Computed values

Q: What does r²SCAN give for orthorhombic Sc2Zn3Ge3 (space group Pmmm)?
A: The real part ε1 of the complex permittivity for 633 nm light is -8.9 and the imaginary dielectric function ε2(633 nm) is 30.

Task: estimate the r2SCAN+U result for tetragonal CoPa2MoO8 (space group I-4).
Answer: conduction-band effective mass 8.40 m_0